## BaCuGe (P-6m2)
r2SCAN results
spin polarisation of the current, negative for the minority spin: 0.00 %
lowest plasma frequency of any direction: 1.41 eV
highest plasma frequency of any direction: 5.07 eV
resistivity times mean free path: 17.4 10⁻¹⁶ Ω m²
resistivity times mean free path, along the best axis: 12.4 10⁻¹⁶ Ω m²
resistivity times mean free path, along the worst axis: 91.2 10⁻¹⁶ Ω m²